Task: estimate the r2SCAN meta-GGA result for MgY3GaSi [I4/mmm, tetragonal].
Answer: electronic density of states near the Fermi level (within about 0.4 eV) 0.632 states/eV per atom, highest Γ-point phonon frequency of the simulation cell 240.8 cm-1 and excess enthalpy over a mechanical mixture of P4/mmm MgY3Ga2 and P4/mmm MgY3Si2 8.840 meV per atom

Q: What does r2SCAN meta-GGA give for Ca2Rh [I4/mmm]?
A: The a-axis length is 3.459 angstrom, the cell length c is 13.52 angstrom, the density is 3.758 g/cm^3 and the mean distance to the closest neighbouring atom is 2.949 angstrom.